formula & space group & case & theory & remark & theoretical bandgap [eV] & experiment \\
\hline
KLi$_3$TiS$_4$ & No. 215 & - & DFT (r2SCAN) & - & 3.10 & - \\
Sc2RhZn3 & R-3m & - & DFT (r2SCAN) & - & 0.00 & - \\
Sn2TaSb3O12 & P1 & - & HSEsol & - & 1.25 & - \\
Zn2HgBiI3 & Pm & - & hybrid DFT (HSE06) & - & 0.31 & - \\
Pd2Si3 & P63/mmc & -1.2% uniaxial strain along [0001] & DFT (PBEsol) & - & 0.00 & - \\
WNi2Ag & P4/mmm & - & HSE12+SOC & - & 0.00 & - \\
Ti2AlN & R3m & - & DFT (r2SCAN) & - & 0.00 & Ti2AlN (MAX phase, P63/mmc): band gap = 0 eV (a metal, no gap) \\
Si$_4$C$_3$Ge & No. 215 & at 4 GPa & HSE12 & - & 0.00 & - \\
CsSbS$_2$ & No. 166 & - & DD-RSH-CAM & - & 1.38 & - \\
MgZn$_3$Se$_3$Te & No. 156 & -1% biaxial strain in the (11-20) plane & TASK & - & 1.90 & - \\
Sr$_3$SSe$_2$ & No. 164 & at 0.5 GPa & DFT (PBEsol) & - & 2.04 & - \\
BNbO$_4$ & No. 216 & +2% biaxial strain in the (001) plane & r²SCAN+D3(BJ) & - & 4.78 & - \\
HfRuCoZn & No. 216 & - & DFT-LDA & - & 0.00 & - \\
GeSn2SiO8 & Cmm2 & - & rSCAN & - & 2.20 & - \\
2H-SiC & P63mc & +1.2% uniaxial strain along [1-100] & HSE03 & - & 2.96 & unstrained SiC (2H, P63mc): band gap = 3.2 eV \\
CuVO$_3$ & No. 8 & - & AK13 & - & 0.96 & - \\
LiAgAl$_2$Te$_2$Se$_2$ & No. 5 & - & DD-RSH-CAM & - & 2.66 & - \\
distrontium germanide (Sr$_2$Ge) & No. 225 & -1.5% uniaxial strain along [111] & DFT (PBEsol) & - & 0.22 & - \\
InAl4Sb2P3 & Cm & - & hybrid DFT (HSE06) & - & 1.45 & - \\
NaCl-type strontium monoxide & - & - & DD-PBE0 & - & 5.56 & band gap = 5.7 eV \\
BaCo$_2$F$_6$ & No. 162 & +2.4% uniaxial strain along [11-20] & hybrid DFT (HSE06) & - & 5.06 & - \\
aluminium nitride (AlN) & No. 136 & +1.5% uniaxial strain along [110] & PBEsol+D3(BJ) & - & 3.89 & unstrained AlN (hexagonal): band gap = 6.2 eV (300 K, direct) \\
LaZn & Imma & - & SCAN+rVV10 & - & 0.00 & LaZn (B2, Pm-3m): band gap = 0 eV (a metal, no gap) \\
zirconium trisulphide (ZrS$_3$) & No. 11 & +2.25% uniaxial strain along [100] & LC-ωPBE & - & 6.83 & unstrained ZrS3 (monoclinic, P21/m): optical gap = 2.17 eV (single crystal, optical transmission) \\
TiIrAl$_5$ & No. 123 & - & PBEsol+DMFT & - & 0.00 & - \\
LiHgSBr & No. 156 & - & hybrid DFT (HSE06) & - & 1.19 & - \\
MgCu$_2$SiS$_2$TeSe & No. 1 & - & hybrid DFT (HSE06) & - & 2.14 & - \\
Pt$_3$Ru$_3$GeSi$_2$ & No. 189 & - & hybrid DFT (HSE06) & - & 0.00 & - \\
Cd$_5$ZnSeS$_3$Te$_2$ & No. 8 & -2% biaxial strain in the (010) plane & HISS+SOC & - & 1.74 & - \\
zinc-blende manganese monotelluride & - & - & TPSS & not the ground state; doubtful: the gap is so narrow that the bands may be crossed or inverted & 0.12 & MnTe (zincblende, F-43m): band gap = 3.2 eV (film, s-p bandgap, MBE epilayer, optical reflectance) \\
Rb4SSe & R-3m & on the lattice of Cs4SSe & hybrid DFT (HSE06) & - & 2.44 & - \\
SnW$_4$S$_3$Se$_7$ & No. 156 & - & rVV10 & - & 0.00 & - \\